First-principles data

DFT (PBEsol) gives Sr2PdIn2Sn4 intermetallic (I4/mmm) a density of states within about 0.4 eV of the Fermi level of 0.477 states/eV per atom.
HISS gives MgBi2 intermetallic (C2/m) a density of states within about 0.4 eV of the Fermi level of 0.361 states/eV per atom.